DFT results

B6NP5 (Pmm2), -1.5% biaxial strain in the (001) plane by LDA → mean electron mass 0.40 m_e
C17H15AsO4 (P1, #1) by HSE06+D3(BJ) (remark: doubtful) → mean electron mass 2.80 m_e
Na4SO5 (I4, #79) by mBJ → mean electron mass 0.94 m_e
InGeS3 (C2/m, #12), under 1.5 GPa by r2SCAN+D3(BJ) → mean electron mass 0.31 m_e
Sb2S7 (P-1) by LDA → mean electron mass 0.76 m_e
Hf2Pt2GaBi (P-4m2, #115) by vdW-DF3-opt1 → mean electron mass 0.12 m_e
CsRbSrH4 (Cmcm, #63) by PBEsol → mean electron mass 0.73 m_e
Ba2LaTaO6 (R-3, #148), uniaxial strain ∥ [1-100]: +1.5% by HSE06 (remark: doubtful) → mean electron mass 0.72 m_e